| Formula | Case | Method | Remark | C_Q (e²qQ/h) of ¹⁷O [MHz] | Asymmetry η_Q of the quadrupole coupling tensor |
|---|---|---|---|---|---|
| amorphous InGaZnO4 quenched at 3 K/ps | O atom (bonded to 2 In and 1 Ga; 3.81 Å from the defect) at an O vacancy holding two H (charge 0; as two H on metals; the missing O was bonded to 2 In, 1 Ga and 1 Zn; nearest metals Ga at 1.7 Å, Zn at 2.0 Å, In at 2.2 Å, In at 2.6 Å and Zn at 3.3 Å) | r2SCAN | such values missed their lab check; a learned potential made the glass | 5.74 | 0.28 |